Simulation summary

SiH$_3$ adsorbed on the Ru/Si-terminated (110) facet of RuSi with CsCl-type structure at an F precoverage of 12.3 per nm², lateral cell area: 0.97 nm² | rev-vdW-DF2 (remark: the surface itself rearranges; the layer rearranges into a lower form than its reference; may include a further rebuilding of the surface) | closest Si(ads)–Ru(surf) contact 2.40 angstrom | shortest adsorbate-surface Si-Si bond length 2.83 angstrom | closest H(ads)–Ru(surf) contact 1.66 angstrom | longest Si-H bond length in the adsorbate 1.83 angstrom